{"formula": "tetragonal Au5La4Sr", "sg": "P4/mmm", "xc": "r²SCAN", "DOS at EF [per eV per atom]": 0.72}
{"formula": "orthorhombic Cu5Sb", "sg": "Cmmm", "xc": "r²SCAN", "DOS at EF [per eV per atom]": 0.29}
{"formula": "monoclinic Co2Y3Si4", "sg": "C2/m", "xc": "r²SCAN", "DOS at EF [per eV per atom]": 0.45}
{"formula": "orthorhombic RhSrBaP", "sg": "Amm2", "xc": "r²SCAN+rVV10", "DOS at EF [per eV per atom]": 0.13}
{"formula": "orthorhombic Zn8AuPt2", "sg": "Immm", "xc": "r²SCAN", "DOS at EF [per eV per atom]": 0.25}
{"formula": "Pd12Cu6Bi", "sg": "R-3", "xc": "r²SCAN", "DOS at EF [per eV per atom]": 0.62}
{"formula": "monoclinic Au3Ag2Pt2", "sg": "C2/m", "xc": "r²SCAN", "DOS at EF [per eV per atom]": 0.35}
{"formula": "tetragonal AuIr2Sc3", "sg": "P4/mmm", "xc": "r²SCAN", "DOS at EF [per eV per atom]": 0.37}
{"formula": "tetragonal Ga2Ru2Mg", "sg": "P4/mbm", "xc": "r²SCAN", "DOS at EF [per eV per atom]": 0.36}
{"formula": "BaAu3In", "sg": "Cmcm", "xc": "r²SCAN", "DOS at EF [per eV per atom]": 0.35}
{"formula": "Ta3W4", "sg": "I4/mmm", "xc": "r²SCAN", "DOS at EF [per eV per atom]": 0.51}
{"formula": "orthorhombic IrPtSr2N2", "sg": "Pmmm", "xc": "r²SCAN", "DOS at EF [per eV per atom]": 0.28}